Simulation summary

crystal, system, functional, remark, E_seg relative to a substitutional site in bulk CuAl₂ (negative if bound) [eV]
"theta-phase CuAl₂, (101)[010] symmetric tilt GB, Cu on Al site", "substituting on the most compressed Al site, one antisite atom per 0.92 nm²", r2SCAN meta-GGA, not checked against measurements; a lower structure of the clean boundary exists, -0.54